DFT results

* ordered K$_{0.5}$Li$_{0.5}$Sn$_{2}$Cl$_{5}$ (I422, No. 97), at 3 GPa: revTPSS CBM effective mass 0.55 m0
* samarium copper oxide SmCuO$_{3}$ (Pm$\bar{3}$m, No. 221): PBEsol ρ 8.119 g/cm3, avg. NN distance r$_{NN}$ 2.041 angstrom, a 3.770 angstrom, average distance from the Sm site to its 12 nearest neighbors 2.666 angstrom